According to Band-to-band tunnelling model with HSE06 gap and PBE momentum matrix elements, a layer of sphalerite-structure BN 30 micrometres thick containing 2 × 10¹⁵ dopants per cubic centimetre (remark: an upper limit) has a log10 of the tunneling current density at breakdown of -20 A/cm².